{"formula": "B2 CuPd", "sg": "Pm-3m", "xc": "SCAN", "mean Fermi velocity [10⁵ m/s]": 4.010, "shear modulus (Hill average) [GPa]": 54.04, "Young's modulus (Hill average) [GPa]": 147.4, "elastic constant C11 [GPa]": 210.2, "elastic constant C12 [GPa]": 165.9, "elastic constant C44 [GPa]": 96.67}
{"formula": "Ru₂TaTi", "sg": "P4/mmm", "case": "strained +3% in shear between [110] and [001]", "xc": "DFT-PBEsol", "mean Fermi velocity [10⁵ m/s]": 3.398, "energy relative to the unstrained cell [meV/atom]": 3.917, "shear stress [GPa]": 2.869}
{"formula": "nickeline (AsNi)", "xc": "DFT (LDA)", "remark": "doubtful", "mean Fermi velocity [10⁵ m/s]": 5.535}
{"formula": "NW", "sg": "P6₃mc", "xc": "DFT-PBE", "remark": "doubtful", "mean Fermi velocity [10⁵ m/s]": 4.007}
{"formula": "Te", "sg": "Pm3̄m", "case": "(001) plane strained biaxially by -1.2%", "xc": "DFT-PBEsol", "mean Fermi velocity [10⁵ m/s]": 16.12, "mean in-plane stress, positive in tension [GPa]": -1.580}
{"formula": "NiS", "sg": "P4/nmm", "case": "at 2 GPa", "xc": "DFT-PBEsol", "mean Fermi velocity [10⁵ m/s]": 3.375}
{"formula": "AlInNSb", "sg": "R3m", "case": "P = 4 GPa", "xc": "LAK", "remark": "doubtful", "mean Fermi velocity [10⁵ m/s]": 5.994}
{"formula": "Pd2AgLi", "sg": "Fm-3m", "xc": "DFT-r2SCAN", "mean Fermi velocity [10⁵ m/s]": 4.269}
{"formula": "GeSi", "sg": "P6₃/mmc", "xc": "DFT (LDA)", "mean Fermi velocity [10⁵ m/s]": 11.60}
{"formula": "Co₃Pd", "sg": "Cmmm", "xc": "RPBE", "mean Fermi velocity [10⁵ m/s]": 2.663, "spin polarisation near the Fermi level [%]": -77.51, "largest spin moment on one atom [μB]": 1.829}
{"formula": "LaInN2", "sg": "P4/mmm", "case": "at 12 GPa", "xc": "PBEsol+D3", "remark": "doubtful", "mean Fermi velocity [10⁵ m/s]": 3.381}
{"formula": "TiV", "sg": "Pmmn", "xc": "DFT-PBEsol", "remark": "doubtful", "mean Fermi velocity [10⁵ m/s]": 2.534}
{"formula": "NbN", "sg": "Fm-3m", "xc": "AM05", "remark": "doubtful", "mean Fermi velocity [10⁵ m/s]": 8.455}
{"formula": "NbP", "sg": "P6̄m2", "xc": "TPSS", "mean Fermi velocity [10⁵ m/s]": 3.427}
{"formula": "AlCuPt₂", "sg": "P4/mmm", "case": "+3.6% [001] uniaxial strain, lateral dimensions fixed", "xc": "DFT-PBE", "remark": "doubtful", "mean Fermi velocity [10⁵ m/s]": 5.431}
{"formula": "CGe₃", "sg": "P3m1", "case": "(0001) plane strained biaxially by -0.8%", "xc": "DFT-PBE", "remark": "doubtful", "mean Fermi velocity [10⁵ m/s]": 4.619}
{"formula": "AlCuNiRh", "sg": "P4mm", "xc": "DFT-PBE", "remark": "doubtful", "mean Fermi velocity [10⁵ m/s]": 2.933}
{"formula": "As₂PbSi", "sg": "R3m", "xc": "DFT-PBEsol", "remark": "doubtful", "mean Fermi velocity [10⁵ m/s]": 6.599}
{"formula": "Au", "sg": "Im-3m", "xc": "DFT-PBE", "mean Fermi velocity [10⁵ m/s]": 13.80, "elastic constant C11 [GPa]": 128.4, "elastic constant C12 [GPa]": 137.8, "elastic constant C44 [GPa]": 55.01}
{"formula": "GeSiSn₂", "sg": "R3m", "case": "under uniaxial strain of -3% in the [0001] direction", "xc": "DFT-PBEsol", "remark": "doubtful", "mean Fermi velocity [10⁵ m/s]": 4.501}
{"formula": "N₂TiW", "sg": "P4/mmm", "xc": "DFT-PBE", "remark": "doubtful", "mean Fermi velocity [10⁵ m/s]": 6.431}
{"formula": "IrAl3", "sg": "R-3m", "case": "-2.4% uniaxial strain along [1-100]", "xc": "DFT-r2SCAN", "remark": "doubtful", "mean Fermi velocity [10⁵ m/s]": 6.816}
{"formula": "Au₃In", "sg": "P3̄m1", "xc": "vdW-DF", "mean Fermi velocity [10⁵ m/s]": 9.977}
{"formula": "Al₂CoCu", "sg": "P6̄m2", "xc": "RPBE", "remark": "doubtful", "mean Fermi velocity [10⁵ m/s]": 4.321}